Calculations on F/W(100) (single adatom) with r²SCAN+rVV10 (remark: the slab's magnetism may be an artefact) yield a dTS(ad–W), shortest, lowest-barrier hop of 1.94 Å, a vertical distance above the clean surface's outermost atom at the saddle of the minimum-barrier hop of 1.84 Å, a Bader charge in the transition state (TS) of the easiest hop of -0.72 e and an absolute value of the Hirshfeld-projected spin moment on the adatom, easiest-hop TS of 0.00 μ_B.